Ge(100)-2×1 with the dangling bond of every dimer atom saturated by one H, etch step (*Ge)2(*GeH)Ge(NH2) + HF(g) → (*Ge)2GeF(NH2) + *GeH2 (HF breaking the Ge-Ge dimer bond), simulation box with 1.28 nm² in-plane area by r²SCAN+rVV10 -> Ge-F distance at the transition state (a bond that the reaction forms) 2.46 Å, Ge-H distance at the transition state (a bond that the reaction forms) 2.09 Å, fluorine–hydrogen separation in the transition state for the bond that breaks 0.99 Å, TS bond distance of the Ge–Ge bond cleaved in the reaction 3.53 Å
h-BN (P63/mmc), Mg on B's site, at the measured lattice, charge +1, spin 1, about C3v symmetry, nucleus: N with 2 B at 1.43 Å and 1 Mg at 1.99 Å, with the most spin, mean of 3 alike by PBEsol on HSE06 geometries -> ¹⁴N isotropic hyperfine coupling constant 17.5 MHz, ¹⁴N anisotropic hyperfine constant b (A∥ = a + 2b) 12.1 MHz, quadrupolar coupling constant CQ for nitrogen-14 2.42 MHz, Voronoi spin population of the atom 0.481 electrons
pristine (-111) facet of monoclinic-phase ZrO₂, ordered monolayer of the carboxylic acid C13H23F3O2 (R-COOH → RCOO* + H*, R = 12,12,12-trifluorododecyl, H* on a surface anion) by BEEF-vdW on rev-vdW-DF2 geometries (remark: this kind of calculation missed its lab check) -> optimal packing density in terms of energy per molecule, comparing 2.25 and 4.51 2.25 molecules/nm²
1,5-cyclooctadiene adsorbed as an adlayer on Ir(100), 1.19 nm² cell, cod: 1,5-cyclooctadiene by rev-vdW-DF2 (remark: not checked against measurements; a forced packing, past saturation) -> integral adsorption energy per adsorbate at 4.2 nm⁻² (negative if bound) -0.79 eV
amorphous oxide with a metal composition of In:Ga:Zn = 1:3:6, O atom (bonded to 2 Ga and 2 Zn; to 2 Ga and 1 Zn without the defect; 2.80 Å from the defect) at an O vacancy (charge 0; the missing O was bonded to 2 Ga and 1 Zn; nearest metals Ga at 1.0 Å, Ga at 2.0 Å, Zn at 2.4 Å, Zn at 3.1 Å and Zn at 3.6 Å) by HSE06 on r²SCAN geometries (remark: such values missed their lab check; a learned potential made the glass) -> ¹⁷O C_Q -4.03 MHz
reaction TiF4* → TiF3* + F* on Al-terminated γ-TiAl(110) precovered with 8.8 CH3 per nm², slab area 1.37 × 10⁻¹⁴ cm² per cell by rev-vdW-DF2 (remark: the layer has a lower arrangement that the search missed; the barrier may be too high, as the path starts above the reactants' lowest state; the surface itself rearranges; the layer rearranges into a higher form than its reference, and a lower one may exist; the search may have missed a lower arrangement of the layer; may include a further rebuilding of the surface; the layer is metastable) -> length of the breaking Ti-F bond in the transition state 3.55 Å, transition-state imaginary-mode wavenumber with immobile slab atoms, sign dropped 46 cm-1, transition-state net Bader charge of the adsorbate -1.74 e, change in forward activation energy on including zero-point energy -0.01 eV
Si(100)-(2×1), with one OH and one H on each dimer, and every OH on the same side of the row, I atom (bonded to Ti; one of 4 alike) of intact adsorbed TiI4, coverage 0.85 per nm² by r²SCAN ΔSCF on r²SCAN+rVV10 geometries (remark: not checked against measurements; the surface is metastable, as it has a lower form; less sure, as electrons probably drifted into a level that the hole pulls down) -> core-level I 3d5/2 binding-energy shift (relative to I bonded to Ti in gaseous titanium tetraiodide) -2.03 eV, final-state (screening) part of the I 3d5/2 shift (relative to I bonded to Ti in gaseous titanium tetraiodide) -1.22 eV
clean GaAs(110) surface, reaction Al(CH3)3(g) → Al(CH3)2* + CH3* (dissociative adsorption; Al(CH3)2 goes to the Ga atom and CH3 to the As atom) at two top atoms that face each other across a trough (bare Ga and bare As), slab model with a 1.35 nm² lateral cell by r²SCAN+rVV10 (remark: this method missed its lab check on barriers) -> Ea from the adsorbed state 2.28 eV, apparent activation energy (TS relative to the separated reactants) 1.05 eV, reverse barrier 1.06 eV